formula, system, functional, remark, binding energy Eb of the zinc 2p3/2 level with respect to the vacuum level of the surface without adsorbates (calibrated to one measured line) [eV]
"fluorinated wurtzite ZnO(0001), with 5.6 bridging F per nm²", "surface Zn atom (bonded to 3 O, and to Cl of the adsorbate; 1.1 Å below the adsorbate-free surface's top heavy atom; one of 3 alike) beside reacted SiMe3Cl (split into C3H9FSi (with F from the slab, with no bond to the surface) and Cl (on Zn)), coverage 0.92 per nm²", HSE06 ΔSCF on r2SCAN+rVV10 geometries, "its lab check passed, but had no case like this; the slab has an unscreened polarization field; the slab's own field lowers the top's lines by roughly 0.2 eV against the substrate's; its calibration, in a metal, may not carry over; other products may be lower", 1027.40